DFT results

| compound | space group | system | method | result |
|---|---|---|---|---|
| Na2CuNbO4 | P-6m2 | at 6 GPa | DFT-PBE | volume 12.6 Å³ per atom |
| MnCoPd3Fe3 intermetallic | Pmm2 | - | SevenNet-l3i5 (machine-learned potential) | lowest optical phonon at the zone centre (negative if imaginary) 56.26 cm⁻¹ |